MgVO2 [C2/m, monoclinic], neutral point defect Li(i), supercell size: 32 atoms, reference: pure elements
functional: DFT (PBEsol)
remark: doubtful: the cell isn't fully relaxed
formation energy: 4.46 eV

Mo2Si3C5 [Imm2], (010) surface, 22.9 Å film
functional: HSE12s
density of states within about 0.2 eV of the Fermi level: 0.245 states/eV per atom

Ta4WC5 [C2/m, monoclinic], (100) surface plane, 4.5 Å thick layer
functional: r2SCAN meta-GGA
remark: doubtful
density of states within about 0.2 eV of the Fermi level: 0.451 states/eV per atom

CsSnSb [C2/m, monoclinic]
functional: DFT (PBEsol)
bulk modulus: 16 GPa